Calculated properties

* Ti3OsIr in I4mm, No. 107: r2SCAN density 11.66 g/cm³, energy above competing phases 20 meV/atom, cohesive energy 6.63 eV/atom, states at Fermi level 0.33 per eV per atom
* SrYAlTiO6 in P21, No. 4: r2SCAN density 5.24 g/cm³, cohesive energy 6.64 eV/atom
* YAl2N3 in Cmc21: r2SCAN density 4.12 g/cm³, energy above competing phases 99 meV/atom, cohesive energy 5.92 eV/atom
* CrRu3Al2 in P-3m1, No. 164: r2SCAN density 8.56 g/cm³, energy above competing phases 34 meV/atom, cohesive energy 5.39 eV/atom, states at Fermi level 1.12 per eV per atom
* SrCu2O3 in Cmmm: r2SCAN+U density 5.50 g/cm³, energy above competing phases 10 meV/atom
* LiAg3Hg2Ge2Te8 in P-4, No. 81: r2SCAN+rVV10 density 6.28 g/cm³, energy above competing phases 15 meV/atom, cohesive energy 2.73 eV/atom
* InAlO in Pm, No. 6: r2SCAN density 5.40 g/cm³, energy above competing phases 64 meV/atom, cohesive energy 4.72 eV/atom, states at Fermi level 0.22 per eV per atom
* LaRuF7 in P21/c, No. 14: r2SCAN+rVV10 density 5.16 g/cm³, energy above competing phases 40 meV/atom, cohesive energy 4.97 eV/atom
* Zn3TeO6 in R3, No. 146: r2SCAN density 6.50 g/cm³, energy above competing phases 30 meV/atom, cohesive energy 3.82 eV/atom
* BaNi2Cl6 in P21/m: r2SCAN+U density 3.56 g/cm³, energy above competing phases 61 meV/atom
* LiNi2B2 in P4/mbm, No. 127: PBEsol density 5.91 g/cm³, energy above competing phases 83 meV/atom, states at Fermi level 0.41 per eV per atom
* PtCu2P2 in P-1: r2SCAN+rVV10 density 9.08 g/cm³, energy above competing phases 100 meV/atom, cohesive energy 4.67 eV/atom, states at Fermi level 0.19 per eV per atom
* MgMnO3 in R-3, No. 148: r2SCAN+U density 4.37 g/cm³, energy above competing phases -5 meV/atom
* CoGa3O6 in P-6m2: r2SCAN+rVV10 density 6.00 g/cm³, energy above competing phases 131 meV/atom, cohesive energy 4.94 eV/atom
* GeSi2Te5 in Cmcm: r2SCAN+rVV10 density 4.80 g/cm³, energy above competing phases 46 meV/atom, cohesive energy 3.31 eV/atom, states at Fermi level 0.07 per eV per atom
* SrMn3HfN5 in P4/nmm, No. 129: r2SCAN density 5.81 g/cm³, energy above competing phases 283 meV/atom, cohesive energy 4.90 eV/atom, states at Fermi level 0.09 per eV per atom
* Rh2Pd3Bi4 in P21/m: r2SCAN+rVV10 density 12.37 g/cm³, energy above competing phases 29 meV/atom, cohesive energy 4.13 eV/atom, states at Fermi level 0.49 per eV per atom
* ZnMn3O4 in I-42m, No. 121: r2SCAN+U density 4.74 g/cm³, energy above competing phases 17 meV/atom
* Ru2Be17 in R-3m, No. 166: r2SCAN density 3.76 g/cm³, energy above competing phases 16 meV/atom, cohesive energy 4.25 eV/atom, states at Fermi level 0.17 per eV per atom [observed: Ru2Be17 (phase not stated): density = 3.54 g/cm³ (X-ray density)]
* CuSn2Bi3 in P3: r2SCAN+rVV10 density 8.28 g/cm³, energy above competing phases 37 meV/atom, cohesive energy 3.09 eV/atom, states at Fermi level 0.14 per eV per atom
* CoGaTaS5 in C2/m, No. 12: r2SCAN+rVV10 density 5.39 g/cm³, energy above competing phases 120 meV/atom, cohesive energy 4.73 eV/atom, states at Fermi level 0.32 per eV per atom
* NiS in F-43m, No. 216: r2SCAN+rVV10 density 4.87 g/cm³, cohesive energy 4.41 eV/atom, states at Fermi level 0.94 per eV per atom [observed: NiS (millerite, R3m): density = 5.5 g/cm³ (specific gravity); NiS (phase not stated): cohesive energy = 797 kJ/mol (heats of formation)]
* Ca3RuCu2 in P-1, No. 2: r2SCAN density 4.08 g/cm³, energy above competing phases 78 meV/atom, cohesive energy 3.39 eV/atom, states at Fermi level 0.47 per eV per atom
* Mn2Nb5O4 in I4/mmm, No. 139: r2SCAN density 7.85 g/cm³, energy above competing phases 58 meV/atom, cohesive energy 6.11 eV/atom, states at Fermi level 0.37 per eV per atom